First-principles data

Compound  System  Method  Remark  Result
polar orthorhombic (Pca21) HfO2 with Zr on 75% of the cation sites, with the dopants filling adjacent cation planes in turn, normal to the polar phase's a axis  stress-free, Zr24Hf8O64 cell, single domain, axis 1 the long one and 3 along the polarization as counted from fluorite  HSE06 hybrid DFT  not checked against measurements  e33 -1.38 C/m²; e31 -1.96 C/m²; e32 -1.70 C/m²; e15 -0.32 C/m²; e24 0.62 C/m²
wurtzite AlN doped with 8.33% Y on the cation sites  (0001) monodomain film, in-plane biaxial strain -2%, a single quasi-random Al₄₄Y₄N₄₈ configuration  GGA-PBEsol  not checked against measurements  e33 1.39 C/m²; e31 -0.78 C/m²; e15 -0.52 C/m²; clamped-film piezoelectric coefficient e31,f -1.27 C/m²
polar orthorhombic (Pca21) Hf0.5Zr0.5O2 with Y on 6.25% of the cation sites and compensating vacancies on 1.56% of the O sites  (001) film at +2% biaxial strain, one quasi-random Hf15Zr15Y2O63 cell, single domain, axis 1 the long one and 3 along the polarization as counted from fluorite  GGA-PBEsol  not checked against measurements  e33 -1.90 C/m²; e31 -2.53 C/m²; e32 -1.79 C/m²; e15 -0.51 C/m²; e24 0.50 C/m²
polar o-HfO₂ co-doped on the cation sublattice with Gd (3.12%) and Ta (3.12%)  fully relaxed, one Hf₃₀GdTaO₆₄ special quasirandom structure (SQS), single-domain, x_1 along the long axis and x_3 along P, with P referenced to fluorite  DFT-LDA  not checked against measurements  e33 -1.51 C/m²; e31 -1.34 C/m²; e32 -1.38 C/m²; e15 -0.16 C/m²; e24 0.73 C/m²
wurtzite GaN doped with 25% Nd on the cation sites  stress-free, Ga₃₆Nd₁₂N₄₈ SQS supercell, one configuration, monodomain  r2SCAN meta-GGA  not checked against measurements  e33 1.09 C/m²; e31 -0.59 C/m²; e15 -0.39 C/m²; clamped-film piezoelectric coefficient e31,f -1.04 C/m²
polar o-ZrO₂ co-doped on the cation sublattice with Gd (3.12%) and Nb (3.12%)  fully relaxed, one Zr₃₀GdNbO₆₄ special quasirandom structure (SQS), single-domain, x_1 along the long axis and x_3 along P, with P referenced to fluorite  r2SCAN meta-GGA  not checked against measurements  e33 -1.58 C/m²; e31 -2.19 C/m²; e32 -1.98 C/m²; e15 -0.33 C/m²; e24 0.78 C/m²
polar Pca2₁ ZrO₂ with cation-site V and anion-site N fractions of 12.5% and 6.25% respectively  fully relaxed, one Zr₂₈V₄O₆₀N₄ special quasirandom structure (SQS), single-domain, x_1 along the long axis and x_3 along P, with P referenced to fluorite  HSE06 hybrid DFT  not checked against measurements; the polar phase is strongly distorted; a more distorted form of the stress-free polar phase is lower  e33 -1.57 C/m²; e31 -2.26 C/m²; e32 -1.17 C/m²; e15 -0.38 C/m²; e24 0.72 C/m²
vacancy-compensated Lu-doped Pca2₁ HfO₂, Lu on 12.5% of cation sites and vacancies on 3.12% of O sites  fully relaxed, one Hf₂₈Lu₄O₆₂ special quasirandom structure (SQS), single-domain, x_1 along the long axis and x_3 along P, with P referenced to fluorite  GGA-PBEsol  not checked against measurements  e33 -0.54 C/m²; e31 0.14 C/m²; e32 -0.97 C/m²; e15 0.27 C/m²; e24 0.70 C/m²